r2SCAN gives Os2Al3-type Ru2Al3(110) with one adsorbed H atom per cell (155 Å² surface cell) a mean Al-H bond length between added atoms and the substrate of 1.93 Å and a mean Ru-H bond length between added atoms and the substrate of 1.84 Å.
r2SCAN predicts that D022 Al3Ti(112) with one adsorbed H atom per cell (slab cell with in-plane area A = 110 Å^2) has a mean Al-H bond length between added atoms and the substrate of 1.91 Å and a mean Ti-H bond length between added atoms and the substrate of 1.86 Å.